DFT results

CuInP2Se6 (monolayer, CuInP2S6-type), at +4% biaxial strain, uniform polarization reversal at fixed lattice, starting with the dipole pointing up, s is the path length over all atoms
functional: r²SCAN+rVV10
remark: not checked against measurements
E(s) − E(0) at s = 0.39 Å: 39.5 meV per 10-atom cell
E(s) − E(0) at s = 0.76 Å: 111.4 meV per 10-atom cell
E(s) − E(0) at s = 1.28 Å: 136.5 meV per 10-atom cell
E(s) − E(0) at s = 1.63 Å: 133.3 meV per 10-atom cell
E(s) − E(0) at s = 2.07 Å: 128.1 meV per 10-atom cell
E(s) − E(0) at s = 2.48 Å: 120.6 meV per 10-atom cell